When Pb7S8Sn (space group Fm-3m, no. 225) is calculated with LDA (remark: without LO-TO splitting), the highest zone-center phonon is 241 cm⁻¹.
When KLuO2 (space group P63/mmc, no. 194) is calculated with r2SCAN+D3(BJ)-ATM (remark: doubtful), the electron effective mass is 0.42 electron masses.
When CdTe6Zn5 (space group P3m1, no. 156) (on the lattice of MgZn5Te6) is calculated with TASK, the computed band gap is 2.28 eV.
When KLiO (space group F-43m, no. 216) is calculated with LDA, the computed smallest direct gap is 3.006 eV.